formula	space group	system	method	remark	result
TaTiAl10	P312	-	DFT-PBE	-	density of states within about 0.4 eV of the Fermi energy 0.591 states/eV per atom
Li$_{2}$Ni$_{2}$BiO$_{6}$	C222$_{1}$	-	PBE+U	-	maximum site-projected spin moment 1.750 Bohr magnetons
monazite-type BiPO4	P21/c	-	DFT-PBEsol	-	computed E$_{g}$ (direct) 3.909 eV
SrPbTi$_{2}$O$_{6}$	P4mm	-	DFT-PBEsol	-	cell length a 5.509 Å; unit-cell edge length c 3.985 Å; crystal density 6.681 g cm⁻³; average nearest-neighbor distance 2.038 Å
ZrMoPt$_{4}$Si$_{6}$	Pm	+1.5% [001] uniaxial strain	DFT-PBEsol	-	density of states within about 0.4 eV of the Fermi energy 0.286 states/eV per atom; strain energy per atom 2.223 meV/atom; uniaxial stress (tension positive) 3.059 GPa
Ba$_{2}$HfReO$_{6}$	P4/mmm	shear strain of +2.25% between the [110] and [001] directions	DFT-PBE	-	density of states within about 0.2 eV of the Fermi energy 0.269 states/eV per atom; strain energy per atom 1.707 meV/atom; shearing stress (τ) 1.812 GPa
Y$_{3}$ScCu$_{4}$	Im$\bar{3}$m	-	DFT-PBE	-	V/N 20.2 Å^3/atom
ordered Sr$_{0.5}$Ca$_{0.5}$CO$_{3}$	Pmc2$_{1}$	biaxially strained by +2.25% in the (001) plane	r2SCAN+D4	doubtful	m$_{h}$* (harmonic average over directions) 3.737 m0